## Mg9Sb2PN3 (P4/mmm)
r²SCAN results
rigidity modulus: 72 GPa
elastic modulus (E): 171 GPa

## MgGa14TcN16 (Cm)
r²SCAN results
remark: the magnetic order is undecided
total magnetic moment per atom: 0.03 μ_B/atom

## KTi12Sn2Bi4Sb8 (P6/mmm)
r2SCAN+rVV10 results
mean atomic volume: 24.1 Å3/atom

## Ca2ZnSn2O7 (Cmc2_1), H_i center
the study of a defect in DD-RSH-CAM (with r2SCAN+rVV10's lattice and size correction) results
DD-RSH-CAM donor ionization energy of interstitial hydrogen (level below E_C): 0.31 eV
defect acceptor ionization energy E_A − E_V from DD-RSH-CAM: 4.89 eV
depth of the deepest CTL from the closest band edge (DD-RSH-CAM functional): 0.31 eV
ΔE_form(H_i, q = +1, E_F = E_VBM) from DD-RSH-CAM with a H2(g) reservoir: -3.19 eV